Calculated properties

Q: What does DFT-PBEsol give for a neutral Rh-on-Zn antisite in Sc2Rh5ZnB2 (space group P4/mbm) (40-atom cell)?
A: The N(E) within ~0.4 eV of EF is 0.477 states/eV per atom.

Task: estimate the v2-sregTM result for Pt₂IrY₃Mg₃ (space group P31m).
Answer: N(E) within ~0.4 eV of EF 0.672 states/eV per atom

Task: estimate the WC result for PtB (space group R3̄m).
Answer: N(E) within ~0.4 eV of EF 0.238 states/eV per atom

Q: What does vdW-DF3-opt1 give for Cr3Si-type SnMo₃?
A: The N(E) within ~0.4 eV of EF is 0.584 states/eV per atom.

Q: What does DFT-PBEsol give for nitrogen substituting for oxygen (next to 1 Co and 1 Mn) in MnCoLaSr₂O₇ (space group I4mm) (1 out of 28)?
A: The N(E) within ~0.4 eV of EF is 0.317 states/eV per atom, the spin polarisation of the electronic states near the Fermi level is -32.30 % and the maximum spin magnetic moment on a single atom is 2.594 μ_B.

Q: What does r2SCAN+SOC give for zirconium substituting for hafnium in Ga₂Pd₄HfSc (space group P6̄m2) (1 out of 4)?
A: The N(E) within ~0.4 eV of EF is 0.517 states/eV per atom.

Task: estimate the DFT (LDA) result for sodium substituting for zirconium in ZrCo₂Si₂ (space group I4/mmm) (1 out of 5).
Answer: N(E) within ~0.4 eV of EF 0.563 states/eV per atom

Task: estimate the DFT-r2SCAN result for B substituting for O in Y6In2CO (space group Fm-3m) (1 in 4).
Answer: N(E) within ~0.4 eV of EF 0.356 states/eV per atom

Task: estimate the DFT-PBEsol result for indium substituting for tin in Sn₃Y₂La₃ (space group P6₃/mcm) (1 out of 12).
Answer: N(E) within ~0.4 eV of EF 1.044 states/eV per atom

Task: estimate the DFT-PBEsol result for Sn₂InNi₈ (space group Immm).
Answer: N(E) within ~0.4 eV of EF 0.954 states/eV per atom, G_VRH 52.56 GPa, VRH-averaged elastic modulus E 142.7 GPa, polycrystalline Poisson's ratio ν (Hill average) 0.357, polycrystalline longitudinal elastic wave velocity vl 5.030 km/s and polycrystalline shear wave velocity 2.370 km/s

Q: What does r2SCAN+D3(BJ) give for neutral zirconium on the hafnium site in NbZr₅Hf₂N₈ (space group P2/m) (periodic cell with 32 atoms)?
A: The N(E) within ~0.4 eV of EF is 0.309 states/eV per atom.

Task: estimate the r2SCAN+D3(BJ) result for ordered Pd₃Al₀.₅In₀.₅ (space group Fm3̄m).
Answer: N(E) within ~0.4 eV of EF 0.692 states/eV per atom

Task: estimate the DFT-PBEsol result for a neutral silver-site vacancy (site 7 of 7) in SnGaAg₁₄ (space group Amm2) (periodic cell with 32 atoms).
Answer: N(E) within ~0.4 eV of EF 0.289 states/eV per atom

Task: estimate the HISS result for cubic inverse perovskite SnBa₃N.
Answer: N(E) within ~0.4 eV of EF 1.042 states/eV per atom

Task: estimate the DFT-PBEsol result for RuCo₄Ni₃ (space group P4/mmm).
Answer: N(E) within ~0.4 eV of EF 1.436 states/eV per atom, spin polarisation of the electronic states near the Fermi level -31.89 %, maximum spin magnetic moment on a single atom 1.325 μ_B, MAE per atom (> 0 for easy axis) -0.029 meV atom⁻¹, magnetocrystalline anisotropy constant K (K > 0 for an easy axis) -0.436 MJ/m³ and orbital moment of the most magnetic element 0.067 μ_B

Q: What does r2SCAN+D3(BJ) give for a neutral sulfur-site vacancy (site 1 of 10) in NbSn₃TiS₁₀ (space group P3m1) (periodic cell with 45 atoms)?
A: The N(E) within ~0.4 eV of EF is 0.229 states/eV per atom.

Task: estimate the DFT-PBEsol result for a neutral silver-site vacancy (next to 5 Ag and 7 Pt) in AgPt₂ (space group P3) (periodic cell with 36 atoms).
Answer: N(E) within ~0.4 eV of EF 0.886 states/eV per atom

Q: What does DFT-PBEsol give for a neutral platinum-site vacancy (next to 8 Pt, 2 Ti and 2 Y) in Pt₆TiY (space group P4/mmm) (periodic cell with 32 atoms)?
A: The N(E) within ~0.4 eV of EF is 0.470 states/eV per atom.

Q: What does DFT (LDA) give for Ir₄Re (space group I4/m)?
A: The N(E) within ~0.4 eV of EF is 0.875 states/eV per atom.

Q: What does v2-sregTM give for magnesium substituting for manganese in Mn₂VNb (space group P4/mmm) (Mg doping level: 25%)?
A: The N(E) within ~0.4 eV of EF is 0.710 states/eV per atom.

Q: What does DFT (LDA) give for bismuth substituting for gallium in hexagonal GaTe (1 out of 16)?
A: The N(E) within ~0.4 eV of EF is 0.069 states/eV per atom.

Task: estimate the BLYP result for NiPdCo₅Fe₇ (space group P4mm).
Answer: N(E) within ~0.4 eV of EF 0.973 states/eV per atom, spin polarisation of the electronic states near the Fermi level -65.31 % and maximum spin magnetic moment on a single atom 2.752 μ_B

Task: estimate the DFT-PBEsol result for neutral interstitial nitrogen in MoV₃Ta₂ (space group R3̄m) (periodic cell with 24 atoms).
Answer: N(E) within ~0.4 eV of EF 0.625 states/eV per atom

Q: What does SCAN give for neutral interstitial oxygen in β-Bi₂Rh (periodic cell with 24 atoms)?
A: The N(E) within ~0.4 eV of EF is 0.386 states/eV per atom.